Simulation summary

rubidium tetrachlorocuprate (Rb$_{2}$CuCl$_{4}$) (space group Cmce), biaxially strained by +2% in the (001) plane
functional: vdW-DF-cx
largest on-site spin moment: 0.451 μ_B

NdBi$_{2}$O$_{4}$Br (space group P4/mmm)
functional: HSE06+D3(BJ)
largest on-site spin moment: 2.831 μ_B

Ca2MnB6O12 (space group R-3)
functional: DFT (r2SCAN)
largest on-site spin moment: 4.590 μ_B

K$_{2}$FeO$_{3}$ (space group Cmcm)
functional: DFT-PBEsol
largest on-site spin moment: 2.600 μ_B

CaCrSnO$_{5}$ (space group C2/c)
functional: PBE+U
largest on-site spin moment: 2.220 μ_B

GdEu2Ni7B2 (space group P63/mmc)
functional: PBE+U
largest on-site spin moment: 6.940 μ_B

LaNi3Si2 (space group Imma)
functional: DFT-PBE
largest on-site spin moment: 0.000 μ_B

Li$_{8}$VO$_{6}$ (space group R$\bar{3}$)
functional: SCAN
largest on-site spin moment: 1.019 μ_B